Calculated properties

With r2SCAN, we obtain for CaFe2PN (Cmcm) an average Ca vibrational frequency ω$_{av}$ of 223 cm⁻¹, an average Fe vibrational frequency ω$_{av}$ of 227 cm⁻¹, an average P vibrational frequency ω$_{av}$ of 309 cm⁻¹ and an average N vibrational frequency ω$_{av}$ of 489 cm⁻¹.
Calculations on alpha-Zn2V2O7 (C2/c) with r2SCAN yield an average Zn vibrational frequency ω$_{av}$ of 176 cm⁻¹, an average V vibrational frequency ω$_{av}$ of 414 cm⁻¹ and an average O vibrational frequency ω$_{av}$ of 433 cm⁻¹.
Calculations on RhLi$_4$SbO$_6$ (C2) with r2SCAN yield an average Li vibrational frequency ω$_{av}$ of 321 cm⁻¹, an average Rh vibrational frequency ω$_{av}$ of 261 cm⁻¹, an average Sb vibrational frequency ω$_{av}$ of 237 cm⁻¹ and an average O vibrational frequency ω$_{av}$ of 448 cm⁻¹.
Calculations on K3B6O10Cl (R3m) with r2SCAN yield an average K vibrational frequency ω$_{av}$ of 128 cm⁻¹, an average B vibrational frequency ω$_{av}$ of 893 cm⁻¹, an average O vibrational frequency ω$_{av}$ of 583 cm⁻¹ and an average Cl vibrational frequency ω$_{av}$ of 96 cm⁻¹.
Calculations on Cs$_2$V$_2$O$_6$·H$_2$O (Pbcm) with r2SCAN yield an average Cs vibrational frequency ω$_{av}$ of 55 cm⁻¹, an average V vibrational frequency ω$_{av}$ of 404 cm⁻¹, an average O vibrational frequency ω$_{av}$ of 397 cm⁻¹ and an average H vibrational frequency ω$_{av}$ of 1685 cm⁻¹.
With r2SCAN, we obtain for GaInSr$_2$S$_5$ (Cmc2$_1$) an average Sr vibrational frequency ω$_{av}$ of 110 cm⁻¹, an average In vibrational frequency ω$_{av}$ of 115 cm⁻¹, an average Ga vibrational frequency ω$_{av}$ of 179 cm⁻¹ and an average S vibrational frequency ω$_{av}$ of 225 cm⁻¹.
With r2SCAN, we obtain for ZnSiP (C2/m) an average phonon wavenumber of 255 cm⁻¹, a Debye temperature θ$_D$ from the average phonon frequency of 489 K, a largest phonon band gap of 0 cm⁻¹, a zero-point energy correction of 47.4 meV/atom and a c$_v$ at 298 K of 0.517 kJ/(kg K).
With r2SCAN, we obtain for lithium orthoniobate (I-43m) an average Li vibrational frequency ω$_{av}$ of 353 cm⁻¹, an average Nb vibrational frequency ω$_{av}$ of 257 cm⁻¹ and an average O vibrational frequency ω$_{av}$ of 433 cm⁻¹.
With r2SCAN, we obtain for NiGaCr4S8 (F-43m) an average Ni vibrational frequency ω$_{av}$ of 169 cm⁻¹, an average Ga vibrational frequency ω$_{av}$ of 180 cm⁻¹, an average Cr vibrational frequency ω$_{av}$ of 232 cm⁻¹ and an average S vibrational frequency ω$_{av}$ of 284 cm⁻¹.
Calculations on PdBa (Cmcm) with r2SCAN yield an average Ba vibrational frequency ω$_{av}$ of 74 cm⁻¹ and an average Pd vibrational frequency ω$_{av}$ of 72 cm⁻¹.
Calculations on matlockite-type lead fluoroiodide with r²SCAN+rVV10 yield an average Pb vibrational frequency ω$_{av}$ of 64 cm⁻¹, an average I vibrational frequency ω$_{av}$ of 72 cm⁻¹ and an average F vibrational frequency ω$_{av}$ of 198 cm⁻¹.
Calculations on Bi$_3$Ba$_5$O (I4/mcm) with r²SCAN+rVV10 yield an average phonon wavenumber of 96 cm⁻¹, a Debye temperature θ$_D$ from the average phonon frequency of 183 K, a largest phonon band gap of 135 cm⁻¹, a zero-point energy correction of 17.8 meV/atom and a c$_v$ at 298 K of 0.164 kJ/(kg K).